First-principles data

hydrogen interstitial (H_i) in low-density amorphous InGaZnO4, density 4.75 g/cc (+1 charge state, OH with O bonded to In×2 (2.06/2.30 Å), d(H···O) = 2.53 Å to the next O) was studied in DFT-r2SCAN (remark: a learned potential made the glass; this method's wavenumbers just missed their lab check), where its harmonic O-H stretch wavenumber equals 3735 cm-1, its O-H bond length equals 0.968 Å and its Bader charge of H equals 0.59 e.